First-principles data

Q: What does r²SCAN+rVV10 give for Na2ThTe3 [C2/c, #15]?
A: The ρ_calc is 5.62 g/cc, the formation energy with respect to competing phases is 12 meV atom⁻¹ and the cohesive energy is 4.03 eV atom⁻¹.

Task: estimate the DFT-PBE result for BaCe2Rh6 [P-3m1, #164].
Answer: magnetization M 0.00 Bohr magnetons per atom

Q: What does DFT-r2SCAN give for Hf5N6 [R-3m]?
A: The ρ_calc is 11.37 g/cc, the cohesive energy is 7.25 eV atom⁻¹ and the density of states at the Fermi energy is 0.159 per eV per atom.

Task: estimate the DFT-r2SCAN result for SrPr3Ni4(001) surface [P2_1/m, #11] (spin polarisation off).
Answer: workfunction 2.29 eV

Task: estimate the r²SCAN+rVV10 result for CsLuS2 [R-3m].
Answer: magnetization M 0.00 Bohr magnetons per atom

Task: estimate the r²SCAN+rVV10 result for the (101) face of demicheleite-(Cl) (bismuth sulfochloride).
Answer: E_surf 0.31 J/m2

Q: What does DFT-PBE give for LiYSn [F-43m, #216]?
A: The ρ_calc is 4.14 g/cc and the cohesive energy is 3.45 eV atom⁻¹.

Q: What does DFT-r2SCAN give for FeRuP [Pnma, #62]?
A: The calculated band-gap energy is 0.00 eV.

Task: estimate the DFT-PBEsol result for CaRu3B2 [P6/mmm, #191].
Answer: ρ_calc 7.83 g/cc and density of states at the Fermi energy 1.00 per eV per atom

Task: estimate the DFT-r2SCAN result for Sr2Ca9O11 [P-1, #2].
Answer: ΔH_f -3.15 eV atom⁻¹

Q: What does DFT-r2SCAN give for the (100) surface of La2MgNi2 [P4/mbm] (no spin) (remark: perhaps lowered by a distortion)?
A: The E_surf is 0.97 J/m2.

Q: What does DFT-r2SCAN give for tetragonal LaPt2Ge2(201) surface?
A: The E_surf is 1.17 J/m2.

Task: estimate the DFT-r2SCAN result for Ca3Mg4Si4 [Immm].
Answer: volume per atom 21.9 Å³/atom

Task: estimate the r²SCAN+rVV10 result for CaAcTeI3 [P2_1/m, #11].
Answer: volume per atom 39.6 Å³/atom

Q: What does r²SCAN+U give for spinel LiCrGeO4 [Imma, #74]?
A: The ΔH_f is -2.24 eV atom⁻¹.

Q: What does r²SCAN+rVV10 give for MgSnI4 [P-31m, #162]?
A: The calculated band-gap energy is 2.52 eV.

Q: What does DFT-r2SCAN give for double perovskite Ca2ScTaO6?
A: The volume per atom is 12.2 Å³/atom.

Task: estimate the DFT-r2SCAN result for LuTa8Ru [P4/nmm, #129].
Answer: ρ_calc 15.48 g/cc, formation energy with respect to competing phases 33 meV atom⁻¹, cohesive energy 7.54 eV atom⁻¹ and density of states at the Fermi energy 1.05 per eV per atom

Q: What does DFT-r2SCAN give for beta-hafnium nitride bromide?
A: The electronic contribution to the dielectric constant from r2SCAN is 5.21.

Q: What does r²SCAN give for a crystal of GaP grown at anion share 0.4 and a temperature of 750 °C, with beryllium doping of 10^19 per cm³?
A: The log₁₀ of the hole density in cm⁻³ is 19.00 and the supersaturation (μ − μ_sat) is -0.341 eV.

Task: estimate the optB86b-vdW result for CdSb2O6 [P-31m, #162].
Answer: magnetization M 0.00 Bohr magnetons per atom

Q: What does r²SCAN+rVV10 give for CaBiHgO3 [P-3m1, #164]?
A: The ρ_calc is 7.97 g/cc, the formation energy with respect to competing phases is 161 meV atom⁻¹ and the cohesive energy is 3.95 eV atom⁻¹.

Task: estimate the DFT (LDA) result for La2Ni2GaGe3 [Amm2, #38].
Answer: volume per atom 18.3 Å³/atom

Q: What does r²SCAN+U give for Na3FeO4 (sodium ferrate(V)) [Fmm2, #42]?
A: The volume per atom is 12.5 Å³/atom.